{"formula": "TiZrSnSe6", "sg": "R3", "xc": "rVV10", "E_form [eV atom⁻¹]": -0.84}
{"formula": "Al4NP3", "sg": "P-4m2", "xc": "r2SCAN", "E_form [eV atom⁻¹]": -0.78}
{"formula": "CaTa2O6", "sg": "P4/mmm", "xc": "LDA", "E_form [eV atom⁻¹]": -3.30}
{"formula": "CuHg2GaTe2SeS", "sg": "P1", "xc": "r2SCAN", "E_form [eV atom⁻¹]": -0.33}